{"formula": "B2Co2FeNi", "sg": "Fmm2", "case": "(100) in-plane biaxial strain of -1%", "xc": "PBEsol", "near-Fermi-level density of states (DOS, window half-width ≈ 0.2 eV) [states/eV per atom]": 0.993, "spin polarization near E_F [%]": -47.95, "highest spin magnetic moment among all atomic sites [Bohr magnetons]": 1.803, "energy relative to the unstrained structure [meV per atom]": 2.418, "mean in-plane stress (negative in compression) [GPa]": -4.556}
{"formula": "HfMoO5", "sg": "Pm", "case": "-4.5% uniaxial strain along [100]", "xc": "PBE", "average volume per atom [Å³/atom]": 13.7}
{"formula": "Cs3Sb2I9", "sg": "P-3m1", "case": "+1.6% biaxial strain in the (0001) plane", "xc": "PBE", "mean high-frequency relative permittivity": 5.001, "direction-averaged n(0)": 2.236}
{"formula": "SiC (silicon carbide)", "sg": "P-6m2", "xc": "PBE", "near-Fermi-level density of states (DOS, window half-width ≈ 0.2 eV) [states/eV per atom]": 0.287, "Fermi-surface average of v_F [10⁵ m/s]": 10.90, "ΔE (vs. P3m1 phase) [meV per atom]": 1306}